Simulation summary

[r2SCAN+rVV10 with HSE06 band edges] chalcopyrite CuAlTe2, aluminum-on-tellurium antisite (remark: further charges may be stable): transition level above valence band (0/-1) = 1.22 eV, transition level below conduction band (0/-1) = 1.04 eV, transition level above valence band (-1/-2) = 1.69 eV, transition level below conduction band (-1/-2) = 0.57 eV
[r2SCAN+rVV10 with HSE06 band edges] Hg3Se2Cl2 (space group I213), Hg on Se's site: transition level above valence band (+2/0) = 1.61 eV, transition level below conduction band (+2/0) = 1.28 eV, transition level above valence band (0/-2) = 2.58 eV, transition level below conduction band (0/-2) = 0.30 eV